Simulation summary

We ran DFT-r2SCAN on O on Se's site next to Ta on W's site in 2H-WSe2 (space group P63/mmc) (2H polytype, at the measured lattice, charge -1, Cs symmetry) and found that its mean separation of the defect's oxygen atom from 2 neighbouring tungsten atoms is 2.069 Å and its total spin magnetic moment is 0 μB.